First-principles data

Q: What does DFT-PBEsol give for CaWSe₄ (#88)?
A: The hole mass (harmonic mean over directions) is 0.871 m_e, the shear modulus (Hill average) is 9.85 GPa, the Young's modulus (Hill average) is 27.13 GPa, the elastic constant C11 is 62.51 GPa, the elastic constant C12 is 30.83 GPa and the elastic constant C13 is 29.14 GPa.

Task: estimate the DFT-PBEsol result for SrGeSn2O6 (Imm2) (remark: doubtful: this method may have relaxed the cell to another structure than the given one).
Answer: hole mass (harmonic mean over directions) 1.762 m_e, shear modulus (Hill average) 64.58 GPa and Young's modulus (Hill average) 165.7 GPa

Q: What does DFT-r2SCAN give for ordered Mg₀.₅Hg₀.₅Te (#122)?
A: The hole mass (harmonic mean over directions) is 0.267 m_e.

Task: estimate the DFT-PBEsol result for KRbRuO₂Cl₄ (#119) (remark: doubtful).
Answer: hole mass (harmonic mean over directions) 2.687 m_e

Q: What does DFT-r2SCAN give for Zn₂GaPN₄ (#82)?
A: The hole mass (harmonic mean over directions) is 1.010 m_e.

Task: estimate the DFT-PBEsol result for SrCa2P2 (P-3m1).
Answer: hole mass (harmonic mean over directions) 0.679 m_e, shear modulus (Hill average) 23.86 GPa, Young's modulus (Hill average) 60.55 GPa, elastic constant C11 79.87 GPa and elastic constant C12 36.23 GPa

Q: What does rVV10 give for Sb₄S₅ (#4)?
A: The hole mass (harmonic mean over directions) is 1.042 m_e, the shear modulus (Hill average) is 5.55 GPa, the Young's modulus (Hill average) is 14.81 GPa and the Poisson's ratio (Hill average) is 0.335.

Task: estimate the TASK result for RbNaTe (#129) (remark: doubtful).
Answer: hole mass (harmonic mean over directions) 1.303 m_e

Q: What does DFT-r2SCAN give for Ba₂MgO₂Cl₂ (#12)?
A: The hole mass (harmonic mean over directions) is 2.355 m_e.

Q: What does DFT-PBEsol give for tristrontium diarsenide (#164)?
A: The hole mass (harmonic mean over directions) is 0.255 m_e, the shear modulus (Hill average) is 17.51 GPa, the Young's modulus (Hill average) is 45.22 GPa, the elastic constant C11 is 67.75 GPa and the elastic constant C12 is 30.94 GPa.

Q: What does DFT (LDA) give for CdP2O6 (P-31m)?
A: The hole mass (harmonic mean over directions) is 1.336 m_e.

Task: estimate the DFT (LDA) result for ScIn₅N₆ (#156).
Answer: hole mass (harmonic mean over directions) 0.211 m_e

Q: What does DFT (LDA) give for GaPSiSe (#156)?
A: The hole mass (harmonic mean over directions) is 0.312 m_e.

Task: estimate the DFT-r2SCAN result for Ca2HfS4 (I4/mmm).
Answer: hole mass (harmonic mean over directions) 0.715 m_e

Q: What does DFT-PBEsol give for Na₂Cu₂ZrO₄ (#12) (remark: doubtful)?
A: The hole mass (harmonic mean over directions) is 2.443 m_e.

Q: What does DFT-PBEsol give for Fr2Cs3NaH6 (Cm) (remark: doubtful)?
A: The hole mass (harmonic mean over directions) is 0.874 m_e.